Relaxed structures from a DFT study of La on Zr's site next to La on Zr's site in ZrSiO4 (I41/amd)

They can include metastable forms, forms that only their symmetry keeps from distorting, and reference structures, such as a clean host or a free molecule. Many lattices were held, and may come from another functional. Learned potentials proposed many of the starting structures, and made any amorphous part.

A supercell with the defect (2 La, 120 O, 30 Si and 28 Zr atoms, charge -1, net moment 1 μB), relaxed in HSE06:
180
Lattice="-9.9342 3.3114 -8.982 3.3114 9.9342 8.982 9.9342 -3.3114 -8.982" pbc="T T T"
O 0.033 0.632 -16.841
Si 0.011 1.771 -15.711
O -1.211 1.678 -14.64
O 1.209 1.722 -14.607
Zr -3.295 1.645 -14.217
O 3.3 -0.367 -13.625
O -0.023 3.775 -13.144
Zr 0.012 1.688 -12.709
O -4.5 1.657 -12.31
O -2.071 1.652 -12.325
O 2.09 1.698 -12.28
O 2.076 4.922 -11.662
Zr 6.633 -1.657 -11.223
Si -3.277 1.659 -11.238
Si 3.32 1.654 -11.224
Zr -0.001 4.982 -11.228
O -6.568 2.877 -10.886
O 0.021 0.454 -10.778
O 0.006 2.89 -10.806
O 3.285 6.985 -10.343
O 3.319 0.423 -10.161
O -3.227 2.887 -10.178
O 3.327 2.86 -10.138
Si 6.631 1.631 -9.737
Si 0.038 1.677 -9.725
Zr 3.311 4.942 -9.746
Zr -3.311 4.965 -9.732
O 5.411 -1.675 -9.294
O 7.841 -1.663 -9.323
O 5.408 4.899 -9.344
O -5.404 4.993 -9.316
O -1.218 4.987 -9.306
O 1.212 4.969 -9.319
O 5.413 1.597 -8.668
O 1.256 1.666 -8.656
O -1.168 1.681 -8.644
O 1 8.279 -8.61
La 3.264 8.282 -8.279
Si 6.635 -1.68 -8.233
Zr 3.344 1.613 -8.241
Zr -3.224 1.665 -8.249
Si 0.003 4.977 -8.235
Si -6.628 5.079 -8.243
O 3.328 5.996 -7.856
O 3.329 -0.467 -7.822
O 3.32 3.619 -7.766
O -3.289 3.756 -7.827
O -3.336 6.181 -7.806
O 6.647 -0.469 -7.152
O 6.614 3.612 -7.2
O 0.025 3.761 -7.161
O -6.635 6.317 -7.202
O -6.646 3.943 -7.109
O 6.581 5.985 -7.11
O -0.02 6.185 -7.147
Zr 6.633 1.608 -6.733
Zr 0.074 1.672 -6.735
Si 3.312 4.857 -6.725
Si -3.315 4.961 -6.736
Zr -0.107 8.272 -6.735
O -4.303 1.658 -6.361
O 2.128 1.62 -6.312
O 4.559 1.603 -6.309
O -1.94 1.667 -6.274
O 8.706 1.692 -6.304
O -4.566 8.275 -6.312
O -2.143 8.259 -6.323
O 1.945 8.279 -6.118
O 4.382 8.292 -6.142
O -4.526 4.966 -5.652
O -2.093 4.954 -5.664
O 2.091 4.944 -5.649
O 4.51 4.911 -5.626
O 8.711 4.98 -5.65
Si 3.342 1.636 -5.24
Si -3.17 1.66 -5.226
Si 9.922 1.685 -5.234
Zr 6.603 4.937 -5.222
Zr -6.626 4.993 -5.225
Zr -0.001 4.966 -5.239
Si -3.352 8.262 -5.24
Si 3.164 8.285 -5.081
O 0.043 0.448 -4.808
O 6.642 0.42 -4.806
O 0.055 2.89 -4.824
O 6.616 2.855 -4.816
O -6.638 7.074 -4.832
O -0.065 7.053 -4.804
O -0.057 9.495 -4.805
O 6.608 6.985 -4.644
O 3.326 0.425 -4.173
O -3.272 2.875 -4.155
O 3.329 2.855 -4.162
O 9.933 2.893 -4.152
O -3.319 7.048 -4.164
O -3.332 9.482 -4.184
O 3.261 7.049 -4.064
O 3.255 9.518 -4.058
Zr 9.922 4.975 -3.753
Si 6.629 1.645 -3.738
Si 0.025 1.674 -3.744
Zr 3.301 4.949 -3.723
Zr -3.313 4.958 -3.742
Si -6.635 8.28 -3.744
Si -0.028 8.275 -3.732
Si 6.61 8.275 -3.67
O 5.377 4.921 -3.307
O 7.828 4.92 -3.303
O -5.393 5.002 -3.311
O -1.221 4.962 -3.328
O 1.21 4.985 -3.322
O 5.413 1.64 -2.663
O -1.21 1.715 -2.689
O 1.243 1.699 -2.675
O 7.845 1.67 -2.662
O -5.405 8.239 -2.687
O -1.237 8.284 -2.652
O 1.197 8.27 -2.663
O 5.387 8.278 -2.597
O 7.847 8.27 -2.613
Zr 3.32 1.654 -2.257
Zr -3.326 8.261 -2.257
Si -0.009 4.981 -2.248
Si 6.598 4.951 -2.243
Zr 3.302 8.287 -2.178
O -3.254 10.355 -1.91
O -3.315 3.735 -1.838
O 3.291 3.761 -1.822
O 9.894 3.753 -1.834
O -3.293 6.164 -1.827
O 3.297 6.193 -1.807
O 9.878 6.182 -1.838
O 6.575 3.737 -1.162
O 0.003 3.769 -1.172
O -0.019 6.206 -1.18
O 6.582 6.176 -1.177
O 0.082 10.367 -1.194
Si -3.191 11.582 -0.851
Zr 0.014 1.686 -0.769
Si 9.798 4.967 -0.765
Zr -0.019 8.294 -0.752
Si 3.278 4.979 -0.744
Zr 6.628 8.261 -0.736
O 2.107 1.711 -0.358
O -2.104 8.255 -0.331
O 2.087 8.291 -0.315
O 4.524 8.284 -0.297
O -1.915 11.589 0.133
O -4.415 11.578 0.176
O -2.087 4.932 0.315
O 2.061 5.016 0.325
O 4.494 4.998 0.327
O 8.574 4.961 0.295
Zr -0.014 5.015 0.745
Zr 6.543 4.953 0.746
Si -3.327 8.161 0.74
Si 3.303 8.3 0.765
O 0.006 3.008 1.211
O 6.618 7.039 1.167
O -0.03 7.091 1.163
O 0.008 9.51 1.153
O 9.925 7.045 1.835
O 3.295 7.088 1.838
O 3.318 9.518 1.83
Si -0.015 8.305 2.241
Si 6.631 8.257 2.239
La -3.234 11.586 2.242
Zr 3.276 5.01 2.258
O 1.206 5.027 2.681
O 1.209 8.301 3.301
O 5.41 8.271 3.299
O 7.849 8.263 3.315
Zr 3.308 8.298 3.73
O 3.301 6.198 4.175
O 0.055 10.38 4.831
Zr 6.635 8.269 5.202
O 2.079 8.289 5.591
O 4.541 8.278 5.595
Si 3.31 8.282 6.655
O 3.29 9.577 7.622
